Computed values

We ran r2SCAN on EuZnB₅O₁₀ (P2₁/c) and found that its fully spin-polarised energy range at the top of the valence band is 0.15 eV and its opposite-spin conduction band edge above the CBM is 3.90 eV.

When LaCr₂Al₂₀ (Fd3̄m) is calculated with r2SCAN, the reflectance (λ = 450 nm) is 63 %, the reflectance (λ = 550 nm) is 70 %, the reflectance (λ = 633 nm) is 72 % and the reflectance (λ = 650 nm) is 73 %.

When In₂NbCl₄F₂ (C2/m) is calculated with r²SCAN+rVV10, the electron effective mass along a is 12 mₑ and the electron effective mass along b is 21 mₑ.

We ran r²SCAN+rVV10 on LiGaP₂Se₆ (P3̄1c) and found that its E_f is -0.49 eV atom⁻¹.

When Cs2MnCl5 (I4mm) is calculated with r²SCAN+U+rVV10, the electron effective mass m* is 3.70 mₑ.

When CsNaPaS₃ (P2₁/m) is calculated with r²SCAN+rVV10, the electron density-of-states effective mass is 5.9 mₑ, the Nc at 300 K is 3.6e+20 per cm³, the separation between the lowest conduction band and the next one of the same spin is 0.00 eV, the exchange splitting between the conduction band minima of the two spin channels is 0.34 eV, the hole effective mass is 18 mₑ and the valence-band density-of-states effective mass is 12 mₑ.

We ran r2SCAN on MnPd₃O₈ (R3̄m) and found that its total magnetic moment per atom is 0.00 Bohr magnetons per atom.

We ran r2SCAN on Y₂RuRhGe₂ (Pmc2₁) and found that its average interband dielectric loss factor ε″ over the 800–2500 nm band is 29.

We ran r2SCAN on Ca₃Sc₂Si₃O₁₂ (Ia3̄d) and found that its ΔE(VB1–VB2) is 0.00 eV.

We ran r2SCAN on Mo₆Mn₆P₇ (P6̄) and found that its mean atomic volume is 13.7 Å³/atom.

When K₂Sc₂PaSe₆ (C2/m) is calculated with r²SCAN+rVV10, the electron effective mass m* is 1.40 mₑ.

We ran r2SCAN on HfNiRuZn (Pmmm) and found that its unscreened Drude plasma energy is 3.03 eV, its unscreened plasma energy (minimum over polarisation directions) is 2.70 eV, its lowest plasmon frequency is 16.77 eV, its solar absorptance at zero transmittance is 43 %, its luminous transmittance of a 10 nm thick film is 16 % and its width of the energy range where the principal components of Re ε differ in sign is 0.00 eV.